formula; space group; system; theory; remark; result
Cd6Se2STe3; P31m; -; PET-OMat-S (machine-learned potential); -; atomic volume 32.4 Å³ per atom
HfTiSe4; Pc; N substituting for Se (site 3 of 4), 1 in 16; r²SCAN; -; "calculated widest DOS gap near the Fermi level EF 0.424 eV; calculated HOMO-LUMO energy gap ΔEHL 0.000 eV"
CuAl₂; P3̄m1; (101̄0)-oriented surface, 9.8 Å film; GGA-PBEsol; -; E_vac − EF 4.02 eV
Ba2CuO2Br; R-3m; neutral Ba vacancy, 24-atom cell; GGA-PBE; -; "net μ_spin per cell 2 Bohr magnetons; maximum atom-resolved spin moment 0.256 Bohr magnetons"
cubic germanium(II) telluride; -; (1 0 0)-oriented surface, 12.0 Å film; PBEsol+SOC; -; VBM depth below vacuum 4.20 eV
NbTaTiC₃; P3m1; substitutional vanadium impurity at the Ta site, 1 in 4; MACE-MPA-0 (machine-learned potential); -; substitutional energy 0.40 eV
InZn₂Sc₃O₈; Cm; neutral Sc vacancy defect (VSc) (site 1 of 3), 28-atom cell; GGA-PBE; -; "net μ_spin per cell 3 Bohr magnetons; maximum atom-resolved spin moment 0.247 Bohr magnetons"
Ti₃S₅Se; P3m1; substitutional As impurity at the S site (AsS) (site 2 of 5), 1 in 20; GFN1-xTB (tight binding); doubtful: it relaxed to a cell whose proportions differ from the given one's by over 8%; DOS within ~0.4 eV of EF 0.789 states/eV per atom
tetragonal scheelite bismuth vanadium tetraoxide; I4₁/a; (0 0 1)-oriented surface, 5.8 Å film; r²SCAN; -; VBM depth below vacuum 7.58 eV
ordered In₀.₇₅Ga₀.₂₅P₀.₂₅As₀.₇₅; R3m; neutral Ga vacancy defect (VGa), 32-atom cell; GGA-PBEsol; -; "average outward relaxation of the first-neighbor shell around the defect -0.183 angstrom; displacement d_max of the most displaced host atom 0.794 angstrom"
ordered Hf₀.₅Zr₀.₅O₂; P2₁/m; -; GGA-PBEsol; -; calculated band-gap energy 4.22 eV
ordered Mg₀.₇Cd₀.₁Zn₀.₂S₀.₆Se₀.₄; P1; -; GGA-PBE; -; hole effective mass (harmonic mean over directions) 0.758 m0
VTaC₂; P4/mmm; neutral Ta vacancy defect (Va_Ta), 32-atom cell, from the pure elements; GGA-PBEsol; -; defect formation enthalpy ΔHf 5.28 eV
W₂MoN₃; R32; neutral interstitial B atom (Bᵢ), 24-atom cell, from the pure elements; DFT-LDA; doubtful: it includes the strain energy of another functional's geometry; defect formation enthalpy ΔHf 2.87 eV
AlTi₂Si₃; Amm2; (0 1 0)-oriented surface, 3.6 Å film; GGA-PBE; -; calculated band-gap energy 0.00 eV
CdPtHf₄; C2/m; (1 0 0)-oriented surface, 11.5 Å film; GGA-PBEsol; -; calculated band-gap energy 0.00 eV